Calculated properties

Formula & Space group & System & Method & Remark & Result \\
\hline
reaction 3/2 NiAl(s) + Ni(CH2CHCH2)Cp(g) → 1/2 Ni5Al3(s) + 11/2 C(s) + 5/2 CH4(g) & - & - & RPBE//rev-vdW-DF2 & this method missed its lab check, putting depositions too far uphill & reaction energy from total electronic energies -3.86 eV; reaction free energy at 200 °C with each gas at 1 bar -4.56 eV; reaction free energy at 300 °C with each gas at 1 bar -4.69 eV; reaction free energy at 400 °C with each gas at 1 bar -4.82 eV \\
orthorhombic Hf$_3$Cu$_4$Si$_4$ & No. 71 & r2SCAN structure, axes a < b < c & PBEsol + Boltzmann transport with a constant mean free path & the same calculation in r2SCAN missed its lab check & 295 K ordinary Hall coeff. (low field, B along a, − for electrons, + for holes) -1.14 ×10⁻¹⁰ m³/C; ordinary Hall effect (OHE) coefficient in a weak b-axis magnetic field at 295 K (negative for electrons) 2.70 ×10⁻¹⁰ m³/C; ordinary weak-field Hall coefficient at 295 K with the field along the c axis (negative for electron-like carriers) 5.86 ×10⁻¹⁰ m³/C; ordinary R$_H$ at 295 K (low-field limit, directional average, negative if electron-like) 2.47 ×10⁻¹⁰ m³/C \\
amorphous Si3N4 with 4.3 NH2 and 4.3 NH per nm² & - & RuO4 adsorbed on a full inhibitor layer of 1,2,4-triazole (bound by triazole + NH2* → C2H2N3* + NH3; 3.4 per nm²), 1.16 nm² cell & r2SCAN+rVV10 & not checked against measurements; one patch of a glass that a learned potential made; the slab has a lower form & molecular ΔE$_{ads}$ (negative for binding) -0.68 eV \\
gas-phase dissociative electron attachment e⁻ + BCl3(PMe3) → BCl3⁻ + PMe3 & - & - & ωB97M-V//ωB97X-D3(BJ) & not checked against measurements & thermochemical threshold E$_{th}$(0 K) 0.84 eV \\
aqueous [Au(C3H4N2)(H2O)]⁺ & - & linear, singlet, ligand bound by 1 ring N, protonated at ring N; ligand, in any protonation state: pyrazole & B3LYP-D4/C-PCM with no outer waters & - & highest ν$_{harm}$ 3778 1/cm \\
amorphous InGaZnO4 of low density (5.24 g/cm³) & - & O atom (neighbours Zn at 1.95 Å (which has 4 O), In at 2.05 Å (5 O), In at 2.07 Å (5 O)), defect-free, quenched sample 1, 1 eV broadening, energy scale calibrated to ZnO's measured peak & r2SCAN with a full core hole & not checked against measurements; a learned potential made the glass & O K-edge absorption cross section at the 1st of 3 peaks 0.99 Mb; O K-edge absorption cross section at the 2nd of 3 peaks 0.75 Mb; O K-edge absorption cross section at the 3rd of 3 peaks 0.73 Mb \\
a-Al$_2$O$_3$ (7.2 OH/nm²) & - & gain peak (mostly the Si-O stretch of O bonded to Al and Si) in the infrared difference spectrum (after less before, reacting groups only, field normal to the surface, 20 cm-1 line width) of the step O-H* + SiMe3(NMe2) → O-SiMe3* + HNMe2, 1.1 nm² cell & r2SCAN+rVV10 & such values missed their lab check in r2SCAN+rVV10; one small patch, and a learned potential made the glass; the product may have lower forms & harmonic frequency ω 1099 1/cm \\
In-Ga-Zn oxide (amorphous, 1:2:1 metal atomic ratio) & - & O vacancy (charge +1; the missing O was bonded to 1 In, 1 Ga and 1 Zn; nearest metals Ga at 2.0 Å, Zn at 2.0 Å, In at 2.9 Å, Ga at 3.1 Å and Ga at 3.2 Å) & DFT (r2SCAN) & not checked against measurements; a learned potential made the glass; this form is never the stable one in HSE06 & standard deviation of the full EPR spectrum due to In, Ga and H hyperfine splittings 72.5 mT; RMS field spread σ$_B$ of the whole In, Ga and H EPR hyperfine pattern about its center of gravity (largest single-nucleus contribution excluded) 11.8 mT; fractional spin participation ratio in a supercell of approximately 170 atoms 0.036 \\
Al/Nb co-substituted Pca2₁ ZrO$_2$ (Al on 12.5% of cation sites, Nb on 12.5% of cation sites) & - & stress-free, one quasi-random Zr24Al4Nb4O64 cell, single domain, axis 1 the long one and 3 along the polarization as counted from fluorite & DFT (LDA) & not checked against measurements; uncertain, as one strain is very soft & d33 piezoelectric coefficient -2.8 pm/V; d31 piezoelectric coefficient -6.0 pm/V; d32 piezoelectric coefficient -2.5 pm/V; d15 piezoelectric coefficient -3.3 pm/V; d24 piezoelectric coefficient 17.7 pm/V \\
monoclinic P21/c Hf$_{0.5}$Zr$_{0.5}$O$_2$ with 6.25% cation-site Gd doping and 1.56% of O sites vacant for charge compensation & - & clamped to the polar phase's (001) plane at +3% biaxial strain, in its own lowest orientation, one quasi-random Hf15Zr15Gd2O63 cell & DFT (PBEsol) & not checked against measurements & ε$_r$^S (static, mean) 19.6; strain-clamped static permittivity along the film normal, with both the long axis and the twofold axis in the plane of the film 21.4; mean high-frequency relative permittivity 5.03; smallest principal value of ε$_r$^S (static) 17.1; intermediate principal static dielectric constant (strain-clamped) 20.3; largest principal static relative permittivity ε^S 21.4 \\
wurtzite AlN & P63mc & N on Al's site, charge 0, atom: N with 3 Al at 1.80 to 1.81 Å, 3.1 Å from the defect & PBEsol ΔSCF on r2SCAN geometries & such values missed their lab check & N 1s core-electron binding energy shift (ΔCEBE) relative to the pristine lattice -1.60 eV \\
Mo((CH3)3CN)2(N(CH3)2)2 adsorbed on Si-terminated tetragonal MoSi2(112) precovered with 15.7 Si per nm² & - & 1.65 nm² cell & optB88-vdW//rev-vdW-DF2 & the same calculation in rev-vdW-DF2 missed its lab check on clean surfaces; the surface itself rearranges; the layer rearranges into a lower form than its reference; the search may have missed a lower arrangement of the layer; the layer is metastable; it binds differently on the clean surface & weakening of adsorption relative to the clean surface (positive if weaker) -0.13 eV \\
polar orthorhombic (Pca21) Hf$_{0.5}$Zr$_{0.5}$O$_2$ & - & (001) film at -3% biaxial strain, one quasi-random Hf16Zr16O64 cell, uniform polarization reversal with oxygen crossing the cation planes, through Pbcm & DFT (PBEsol) & the same calculation in r2SCAN+rVV10 missed its lab check; real films switch at far lower fields & intrinsic switching field from the maximum slope of the energy path, forward 19.2 MV/cm; intrinsic coercive field from max. dE/dP along the path, backward switching 19.2 MV/cm \\
cubic Al & No. 225 & (111) cleavage with Mo replacing Al atoms at the fracture plane, 3.63 Mo per nm² or 1 per 4 primitive cells of the plane, neutral cell, cut between atomic planes 2.30 Å apart, with Mo in the crystal before cleaving & DFT (r2SCAN) & - & partial charge on molybdenum from Bader analysis -1.53 e; nearest Mo–Al separation 2.772 Å; sheet-normal dilatation -0.10 Å \\
Si-terminated (0001) surface of 4H-SiC with one hydrogen atom adsorbed on each terminal Si & - & surface Si atom (bonded to 3 C, and to O of the adsorbate; 0.1 Å below the adsorbate-free surface's top heavy atom) beside reacted RuO4 (split into ORu (on C and Si) and 3 × OH (with H from the slab, on Si)), coverage 1.02 per nm² & PBEsol ΔSCF on r2SCAN+rVV10 geometries & its lab check passed, but had no case like this; other products may be lower & Si 2p3/2 core ionization energy (relative to the vacuum level of the surface with no adsorbate, calibrated using one experimental peak) 106.13 eV; Si 2p3/2 binding energy shift relative to the substrate peak 0.55 eV \\
In-Ga-Zn oxide (amorphous, 2:2:1 metal atomic ratio) & - & O atom (bonded to 2 Ga and 1 Zn at 1.83 to 1.94 Å), defect-free, quenched sample 2 & r2SCAN with semicore states & such values missed their lab check; a learned potential made the glass & NQCC C_Q for ¹⁷O 5.07 MHz \\
In-Ga-Zn oxide (amorphous, 1:3:2 metal atomic ratio) & - & O atom (neighbours Ga at 1.82 Å (which has 4 O), Ga at 1.83 Å (4 O), Zn at 2.06 Å (4 O); 3.9 Å from the defect) at an O vacancy (charge 0; the missing O was bonded to 1 In, 1 Ga and 1 Zn; nearest metals Zn at 1.7 Å, In at 2.0 Å, Ga at 2.6 Å, Zn at 3.2 Å and Ga at 3.6 Å) & r2SCAN with half a core hole & such values missed their lab check; a learned potential made the glass & O K-edge onset energy relative to that of the same atom in the defect-free cell -0.14 eV; O K-edge XAS centroid shift vs. the same atom in the defect-free structure 0.18 eV \\
F$_2$ adsorption on Ge(100)-2×1 with a single H on each atom of every dimer & - & coverage 0.78 per nm², reacted: split into HF (with H from the surface, unbound) and F (on Ge), 1 F-F bond opened & rev-vdW-DF2//r2SCAN+rVV10 & not checked against measurements & energy change on reactive adsorption of the gas-phase molecule (negative if exothermic) -6.33 eV \\
gas-phase dissociative ionization e⁻ + Co(CO)(NO)(NCMe) → Co(CO)(NO) + MeCN⁺ + 2 e⁻ & - & NCMe: acetonitrile & r2SCAN-D4//ωB97X-D3(BJ) & not checked against measurements & thermochemical threshold E$_{th}$(0 K) 13.07 eV \\
gas-phase protolysis Pt(CH3)3Cp + HCl → Pt(CH3)2CpCl + CH4 & - & - & transition-state theory with Eckart tunneling on PBE0-D3(BJ)//ωB97X-D3(BJ) & the same calculation in ωB97M-V missed its lab check on rates & log10 of the bimolecular rate constant in cm³/(molecule·s) at 100 °C (high-pressure limit) -30.9; log10 of the bimolecular rate constant in cm³/(molecule·s) at 200 °C (high-pressure limit) -27.3; log10 of the bimolecular rate constant in cm³/(molecule·s) at 300 °C (high-pressure limit) -24.9; log10 of the bimolecular rate constant in cm³/(molecule·s) at 400 °C (high-pressure limit) -23.3 \\
a single Al adatom on bare NiAl(110) & - & - & r2SCAN+rVV10 & - & distance to the closest Ni atom at the transition state for the easiest surface hop 2.26 Å; height above the topmost atom of the clean surface at the saddle point of the lowest-barrier hop 2.11 Å; q$_{Bader}$(TS), lowest-barrier hop 0.72 e; abs(μ$_{spin}$) on the adatom (Hirshfeld, easiest-hop saddle) 0.00 Bohr magnetons \\
methylated amorphous SiO2 (a model of SiOCH), with 2.8 Si-CH3 and 1.4 OH per nm² & - & tricarbonyl(trimethylenemethane)ruthenium adsorbed on a full inhibitor layer of methanesulfonic acid (bound by MeSO3H + OH* → CH3SO3* + H2O; 0.7 per nm²), 1.45 nm² cell, gas at 10 Pa & transition-state theory on ωB97M-V//r2SCAN+rVV10 & not checked against measurements; one patch of a glass that a learned potential made; the slab may have a lower form; with estimated vibrations & log10 θ$_{mol}$,eq (fractional, non-reactive) at 250 °C -9.4 \\
bare TiN(100) & - & Al atom (bonded to 3 C, and to N of the surface) of intact adsorbed AlEt3, coverage 0.86 per nm² & r2SCAN on r2SCAN+rVV10 geometries & the hole is probably overscreened in this small cell & Bader charge on core-ionised Al, counting the hole's positive charge 2.29 e; gain in QTAIM electron population of the adsorbate due to the core hole (exaggerates the charge transfer) 0.50 \\
MgO & Fm-3m & C on O's site, charge -2, Oh symmetry & RPBE at r2SCAN's lattice & - & average distance between the defect C atom and 6 neighboring Mg atoms 2.054 Å \\